DFT results

the gas-phase oxidative addition Ru(PhEt) + CH3OH → RuH(CH3O)(PhEt), PhEt: ethylbenzene / PW6B95-D3(BJ)//ωB97X-D3(BJ) (ωB97X-V for some structures) (remark: the same calculation in ωB97M-V missed its lab check on activation energies) / TS enthalpy relative to isolated reactants (triplet surface, T = 298 K) 31.8 kJ/mol
Re(0001) with a terrace Br density of 1.0 per nm², etch step *ReBr2 + *Br → ReBr3(g) (the Re is an adatom, and takes Br from the terrace), A = 1.05 nm² per surface cell / transition-state theory on RPBE//r2SCAN+rVV10 (remark: not checked against measurements; the products lie above the transition state) / lg(k/s⁻¹) at 25 °C, reactant state an intermediate -9.8 / lg(k/s⁻¹) at 250 °C, reactant state an intermediate -0.2 / lg(k/s⁻¹) at 600 °C, reactant state an intermediate 4.9
one Ru atom on free-standing monolayer 1H-MoTe2 with one Te vacancy in the upper face, where it lands from above / r2SCAN+rVV10 (remark: this method missed its lab check) / height above the mid-plane of the sheet 1.19 angstrom
low-cristobalite SiO$_{2}$ (101) facet carrying trimethylsilyloxy groups at 2.4/nm² and OH at 2.4/nm², surface Si atom (bonded to O and 2 C, and to F of the adsorbate; 1.5 Å below the adsorbate-free surface's top heavy atom) beside reacted F2 (split into F (on Si) and CH3F (with CH3 from the slab, with no bond to the surface)), coverage = 0.61/nm2 / r2SCAN on r2SCAN+rVV10 geometries (remark: one of several forms of this termination; other products may be lower) / ground-state partial charge on Si from Bader analysis 3.01 e / Si Bader charge (core-hole state, incl. hole charge) 2.54 e